First-principles data

| formula | symmetry | theory | remark | result |
|---|---|---|---|---|
| NaCd2GaO4 | I-42m | WC | doubtful: it relaxed to a cell whose proportions differ from the given one's by over 8% | hole effective mass (harmonic mean over directions) 0.544 m_0; G_VRH 19.21 GPa; Young's modulus (Voigt–Reuss–Hill average) 52.71 GPa; elastic stiffness coefficient c11 148.4 GPa; elastic stiffness coefficient c12 77.68 GPa; elastic stiffness coefficient c13 78.08 GPa |
| Mg2ScSn | P4/mmm | PET-OMAD-S (machine-learned potential) | - | G_VRH 40.48 GPa; Young's modulus (Voigt–Reuss–Hill average) 97.08 GPa; elastic stiffness coefficient c11 98.19 GPa; elastic stiffness coefficient c12 50.11 GPa; elastic stiffness coefficient c13 22.80 GPa; elastic stiffness coefficient c33 99.12 GPa |
| Nb2Mo3Al | R-3m | r2SCAN | - | mean atomic volume 16.7 Å3/atom |
| Pb2TiHfO6 | P4mm | r2SCAN | doubtful | conduction-band effective mass 0.90 m_0 |